Computed values

## Mo in Im-3m, Re substituting for Mo, 3.12% Re
DFT (PBE) results
N(E) within ~0.4 eV of E_F: 0.686 states/eV per atom

## NaCuAs in P6₃/mmc, neutral Va_As defect, 24-atom cell
DFT (r2SCAN) results
remark: doubtful
N(E) within ~0.4 eV of E_F: 0.489 states/eV per atom

## LiBi in P4/mmm, Zn substituting for Li, 6.25% Zn
LAK results
remark: doubtful: differences from other cells or methods may come from unequal k-meshes, smearings or other settings
N(E) within ~0.4 eV of E_F: 0.318 states/eV per atom

## Si₄Ge₃Sn in P3m1
rSCAN results
N(E) within ~0.4 eV of E_F: 0.086 states/eV per atom

## Ti₂SiGe in Pmmm, neutral Hᵢ defect, 32-atom cell
DFT (r2SCAN) results
N(E) within ~0.4 eV of E_F: 0.549 states/eV per atom

## Ti₂CN in Imm2, O_N defect, 25% O
DFT (LDA) results
N(E) within ~0.4 eV of E_F: 0.640 states/eV per atom

## Si3C in Imm2
r²SCAN+D3(BJ)-ATM results
N(E) within ~0.4 eV of E_F: 0.104 states/eV per atom

## ZrTiGe₂Si₂ in C2
MS2 results
N(E) within ~0.4 eV of E_F: 0.352 states/eV per atom

## ThSi in Pnma
r²SCAN+SOC results
N(E) within ~0.4 eV of E_F: 0.643 states/eV per atom

## TaMoSe₄ in P6̄m2, vanadium dopant on a molybdenum site, under -0.75% of biaxial strain in the (0001) plane, 1 in 4
rev-vdW-DF2 results
remark: doubtful
N(E) within ~0.4 eV of E_F: 0.518 states/eV per atom

## Ta₃Nb₂C₅ in I4/mmm
WC results
remark: doubtful
N(E) within ~0.4 eV of E_F: 0.329 states/eV per atom

## CoNi₃Si₈ in Pmmm
MS2 results
N(E) within ~0.4 eV of E_F: 0.166 states/eV per atom

## InGaP₂ in R3̄m, neutral Va_In defect, 28-atom cell
DFT (PBEsol) results
N(E) within ~0.4 eV of E_F: 0.524 states/eV per atom

## Ni2Al5 in R-3m
TPSS results
N(E) within ~0.4 eV of E_F: 0.410 states/eV per atom

## orthorhombic Co₂C, under +3.6% of biaxial strain in the (001) plane
DFT (PBE) results
remark: doubtful
N(E) within ~0.4 eV of E_F: 1.059 states/eV per atom

## Ga4B2P5Sb in P3m1, Zn substituting for Ga (site 2 of 4), 1 in 16
DFT (r2SCAN) results
N(E) within ~0.4 eV of E_F: 0.059 states/eV per atom